DFT results

monoclinic Ru5FeNb4 [C2/m, #12]; r²SCAN; plasma frequency ω_p: 3.17 eV; RMS Fermi velocity: 3.52 ×10⁵ m/s; resistivity–mean free path product (ρλ): 19.1 ×10⁻¹⁶ Ω m²; minimum unscreened plasma frequency: 2.48 eV; maximum Drude plasma frequency: 3.58 eV; resistivity × MFP along the best axis: 14.7 ×10⁻¹⁶ Ω m²
LiSrPu2N4 [Cmcm]; r²SCAN; plasma frequency ω_p: 0.94 eV; RMS Fermi velocity: 1.58 ×10⁵ m/s; resistivity–mean free path product (ρλ): 96.0 ×10⁻¹⁶ Ω m²; minimum unscreened plasma frequency: 0.13 eV; maximum Drude plasma frequency: 1.20 eV; resistivity × MFP along the best axis: 59.4 ×10⁻¹⁶ Ω m²
AlB2-type YB2; r²SCAN; plasma frequency ω_p: 5.20 eV; RMS Fermi velocity: 6.63 ×10⁵ m/s; resistivity–mean free path product (ρλ): 12.2 ×10⁻¹⁶ Ω m²; minimum unscreened plasma frequency: 4.78 eV; maximum Drude plasma frequency: 5.40 eV; resistivity × MFP along the best axis: 11.1 ×10⁻¹⁶ Ω m²
rhombohedral BiCaBa2O6 [R-3, #148]; r²SCAN; plasma frequency ω_p: 1.24 eV; RMS Fermi velocity: 1.25 ×10⁵ m/s; resistivity–mean free path product (ρλ): 43.3 ×10⁻¹⁶ Ω m²; minimum unscreened plasma frequency: 1.11 eV; maximum Drude plasma frequency: 1.47 eV; resistivity × MFP along the best axis: 31.1 ×10⁻¹⁶ Ω m²
rhombohedral Ta3MnCa4N8 [R-3m, #166]; r²SCAN; plasma frequency ω_p: 3.54 eV; RMS Fermi velocity: 4.84 ×10⁵ m/s; resistivity–mean free path product (ρλ): 20.7 ×10⁻¹⁶ Ω m²; minimum unscreened plasma frequency: 3.21 eV; maximum Drude plasma frequency: 3.70 eV; resistivity × MFP along the best axis: 19.1 ×10⁻¹⁶ Ω m²
Sc4NS3 [Cmmm]; r²SCAN; plasma frequency ω_p: 3.33 eV; RMS Fermi velocity: 4.27 ×10⁵ m/s; resistivity–mean free path product (ρλ): 20.0 ×10⁻¹⁶ Ω m²; minimum unscreened plasma frequency: 2.94 eV; maximum Drude plasma frequency: 3.66 eV; resistivity × MFP along the best axis: 17.1 ×10⁻¹⁶ Ω m²
cubic Cu3Sc [Pm-3n, #223]; r²SCAN; plasma frequency ω_p: 2.46 eV; RMS Fermi velocity: 8.21 ×10⁵ m/s; resistivity–mean free path product (ρλ): 66.7 ×10⁻¹⁶ Ω m²
Cu2Au8Zn3 [Cmmm]; r²SCAN; plasma frequency ω_p: 6.99 eV; RMS Fermi velocity: 11.2 ×10⁵ m/s; resistivity–mean free path product (ρλ): 11.7 ×10⁻¹⁶ Ω m²; minimum unscreened plasma frequency: 6.52 eV; maximum Drude plasma frequency: 7.35 eV; resistivity × MFP along the best axis: 10.6 ×10⁻¹⁶ Ω m²
tetragonal Ga4CuMg5 [P4/mmm, #123]; r²SCAN; plasma frequency ω_p: 8.30 eV; RMS Fermi velocity: 11.8 ×10⁵ m/s; resistivity–mean free path product (ρλ): 9.06 ×10⁻¹⁶ Ω m²; minimum unscreened plasma frequency: 7.78 eV; maximum Drude plasma frequency: 8.54 eV; resistivity × MFP along the best axis: 8.83 ×10⁻¹⁶ Ω m²
monoclinic Pd19Ge12 [C2, #5]; r²SCAN; plasma frequency ω_p: 2.48 eV; RMS Fermi velocity: 3.36 ×10⁵ m/s; resistivity–mean free path product (ρλ): 29.3 ×10⁻¹⁶ Ω m²; minimum unscreened plasma frequency: 2.28 eV; maximum Drude plasma frequency: 2.64 eV; resistivity × MFP along the best axis: 27.2 ×10⁻¹⁶ Ω m²
LaCuAl [Pnma]; r²SCAN; plasma frequency ω_p: 3.48 eV; RMS Fermi velocity: 3.90 ×10⁵ m/s; resistivity–mean free path product (ρλ): 17.0 ×10⁻¹⁶ Ω m²; minimum unscreened plasma frequency: 2.61 eV; maximum Drude plasma frequency: 4.19 eV; resistivity × MFP along the best axis: 11.9 ×10⁻¹⁶ Ω m²
monoclinic PtFeSr2O6 [P21/c, #14]; r2SCAN+U; plasma frequency ω_p: 1.86 eV; RMS Fermi velocity: 2.27 ×10⁵ m/s; resistivity–mean free path product (ρλ): 33.8 ×10⁻¹⁶ Ω m²; minimum unscreened plasma frequency: 1.78 eV; maximum Drude plasma frequency: 1.91 eV; resistivity × MFP along the best axis: 31.9 ×10⁻¹⁶ Ω m²
orthorhombic ZnTi3Zr [Cmcm, #63]; r²SCAN; plasma frequency ω_p: 2.35 eV; RMS Fermi velocity: 2.13 ×10⁵ m/s; resistivity–mean free path product (ρλ): 20.5 ×10⁻¹⁶ Ω m²; minimum unscreened plasma frequency: 2.01 eV; maximum Drude plasma frequency: 2.70 eV; resistivity × MFP along the best axis: 15.5 ×10⁻¹⁶ Ω m²
ScZrIrPt [F-43m]; r²SCAN; plasma frequency ω_p: 5.96 eV; RMS Fermi velocity: 5.88 ×10⁵ m/s; resistivity–mean free path product (ρλ): 8.52 ×10⁻¹⁶ Ω m²
orthorhombic ordered ZnGa0.5Al2.5 [Cmcm, #63]; r²SCAN; plasma frequency ω_p: 7.45 eV; RMS Fermi velocity: 10.5 ×10⁵ m/s; resistivity–mean free path product (ρλ): 9.92 ×10⁻¹⁶ Ω m²; minimum unscreened plasma frequency: 6.68 eV; maximum Drude plasma frequency: 8.01 eV; resistivity × MFP along the best axis: 8.55 ×10⁻¹⁶ Ω m²
tetragonal Ir9RhV2 [P4/mmm, #123]; r²SCAN; plasma frequency ω_p: 5.13 eV; RMS Fermi velocity: 4.27 ×10⁵ m/s; resistivity–mean free path product (ρλ): 8.99 ×10⁻¹⁶ Ω m²; minimum unscreened plasma frequency: 4.00 eV; maximum Drude plasma frequency: 5.60 eV; resistivity × MFP along the best axis: 7.64 ×10⁻¹⁶ Ω m²
trigonal Bi2Pd4Ba3Sb2 [P-3m1, #164]; r2SCAN+rVV10; plasma frequency ω_p: 3.68 eV; RMS Fermi velocity: 5.78 ×10⁵ m/s; resistivity–mean free path product (ρλ): 23.8 ×10⁻¹⁶ Ω m²; minimum unscreened plasma frequency: 0.39 eV; maximum Drude plasma frequency: 4.50 eV; resistivity × MFP along the best axis: 15.9 ×10⁻¹⁶ Ω m²
tetragonal Ga4ZnSc5 [P4/mmm, #123]; r²SCAN; plasma frequency ω_p: 3.29 eV; RMS Fermi velocity: 4.10 ×10⁵ m/s; resistivity–mean free path product (ρλ): 20.9 ×10⁻¹⁶ Ω m²; minimum unscreened plasma frequency: 2.46 eV; maximum Drude plasma frequency: 3.64 eV; resistivity × MFP along the best axis: 17.1 ×10⁻¹⁶ Ω m²
trigonal RuCoLaO6 [P312, #149]; r2SCAN+U; plasma frequency ω_p: 1.23 eV; RMS Fermi velocity: 1.36 ×10⁵ m/s; resistivity–mean free path product (ρλ): 46.2 ×10⁻¹⁶ Ω m²; minimum unscreened plasma frequency: 1.21 eV; maximum Drude plasma frequency: 1.26 eV; resistivity × MFP along the best axis: 43.1 ×10⁻¹⁶ Ω m²
tetragonal Ag3PtY4 [P4/mmm, #123]; r²SCAN; plasma frequency ω_p: 5.05 eV; RMS Fermi velocity: 6.10 ×10⁵ m/s; resistivity–mean free path product (ρλ): 12.3 ×10⁻¹⁶ Ω m²; minimum unscreened plasma frequency: 4.97 eV; maximum Drude plasma frequency: 5.09 eV; resistivity × MFP along the best axis: 11.5 ×10⁻¹⁶ Ω m²
Mg8ZnGa2 [C2/m]; r²SCAN; plasma frequency ω_p: 5.44 eV; RMS Fermi velocity: 8.32 ×10⁵ m/s; resistivity–mean free path product (ρλ): 14.6 ×10⁻¹⁶ Ω m²; minimum unscreened plasma frequency: 5.08 eV; maximum Drude plasma frequency: 5.79 eV; resistivity × MFP along the best axis: 13.4 ×10⁻¹⁶ Ω m²
orthorhombic Ce2S3F [Ibam, #72]; r²SCAN; plasma frequency ω_p: 0.33 eV; RMS Fermi velocity: 0.21 ×10⁵ m/s; resistivity–mean free path product (ρλ): 110 ×10⁻¹⁶ Ω m²; minimum unscreened plasma frequency: 0.12 eV; maximum Drude plasma frequency: 0.43 eV; resistivity × MFP along the best axis: 69.9 ×10⁻¹⁶ Ω m²
monoclinic Ti2PaNa2S6 [C2/m, #12]; r²SCAN; plasma frequency ω_p: 0.48 eV; RMS Fermi velocity: 1.02 ×10⁵ m/s; resistivity–mean free path product (ρλ): 228 ×10⁻¹⁶ Ω m²; minimum unscreened plasma frequency: 0.03 eV; maximum Drude plasma frequency: 0.61 eV; resistivity × MFP along the best axis: 149 ×10⁻¹⁶ Ω m²
rhombohedral Al3RuSc2 [R-3m, #166]; r²SCAN; plasma frequency ω_p: 4.14 eV; RMS Fermi velocity: 4.24 ×10⁵ m/s; resistivity–mean free path product (ρλ): 12.8 ×10⁻¹⁶ Ω m²; minimum unscreened plasma frequency: 4.07 eV; maximum Drude plasma frequency: 4.27 eV; resistivity × MFP along the best axis: 11.7 ×10⁻¹⁶ Ω m²
orthorhombic CuIrRhZr [Pmmm, #47]; r²SCAN; plasma frequency ω_p: 4.32 eV; RMS Fermi velocity: 3.49 ×10⁵ m/s; resistivity–mean free path product (ρλ): 10.6 ×10⁻¹⁶ Ω m²; minimum unscreened plasma frequency: 3.34 eV; maximum Drude plasma frequency: 4.97 eV; resistivity × MFP along the best axis: 8.31 ×10⁻¹⁶ Ω m²
Pd2Te2Se [P21/m]; r²SCAN; plasma frequency ω_p: 3.95 eV; RMS Fermi velocity: 5.50 ×10⁵ m/s; resistivity–mean free path product (ρλ): 18.2 ×10⁻¹⁶ Ω m²; minimum unscreened plasma frequency: 3.49 eV; maximum Drude plasma frequency: 4.36 eV; resistivity × MFP along the best axis: 14.9 ×10⁻¹⁶ Ω m²
tetragonal Sn4ZnPt15 [P4/mmm, #123]; r²SCAN; plasma frequency ω_p: 1.98 eV; RMS Fermi velocity: 2.35 ×10⁵ m/s; resistivity–mean free path product (ρλ): 32.6 ×10⁻¹⁶ Ω m²; minimum unscreened plasma frequency: 1.21 eV; maximum Drude plasma frequency: 2.27 eV; resistivity × MFP along the best axis: 25.8 ×10⁻¹⁶ Ω m²
rhombohedral Al2PtBa [R-3m, #166]; r²SCAN; plasma frequency ω_p: 4.50 eV; RMS Fermi velocity: 5.97 ×10⁵ m/s; resistivity–mean free path product (ρλ): 16.5 ×10⁻¹⁶ Ω m²; minimum unscreened plasma frequency: 2.43 eV; maximum Drude plasma frequency: 5.24 eV; resistivity × MFP along the best axis: 13.0 ×10⁻¹⁶ Ω m²
tetragonal Co2EuSi2 [I4/mmm, #139]; r²SCAN; plasma frequency ω_p: 3.55 eV; RMS Fermi velocity: 3.38 ×10⁵ m/s; resistivity–mean free path product (ρλ): 14.6 ×10⁻¹⁶ Ω m²; minimum unscreened plasma frequency: 3.05 eV; maximum Drude plasma frequency: 4.39 eV; resistivity × MFP along the best axis: 10.4 ×10⁻¹⁶ Ω m²
monoclinic Zr5Y [Cm, #8]; r²SCAN; plasma frequency ω_p: 3.02 eV; RMS Fermi velocity: 3.59 ×10⁵ m/s; resistivity–mean free path product (ρλ): 21.0 ×10⁻¹⁶ Ω m²; minimum unscreened plasma frequency: 2.74 eV; maximum Drude plasma frequency: 3.42 eV; resistivity × MFP along the best axis: 16.9 ×10⁻¹⁶ Ω m²
orthorhombic SnVSb [Fddd, #70]; r²SCAN; plasma frequency ω_p: 1.96 eV; RMS Fermi velocity: 2.24 ×10⁵ m/s; resistivity–mean free path product (ρλ): 33.4 ×10⁻¹⁶ Ω m²; minimum unscreened plasma frequency: 1.51 eV; maximum Drude plasma frequency: 2.52 eV; resistivity × MFP along the best axis: 21.1 ×10⁻¹⁶ Ω m²
cubic W5Nb3 [Im-3m, #229]; r²SCAN; plasma frequency ω_p: 7.47 eV; RMS Fermi velocity: 8.98 ×10⁵ m/s; resistivity–mean free path product (ρλ): 8.30 ×10⁻¹⁶ Ω m²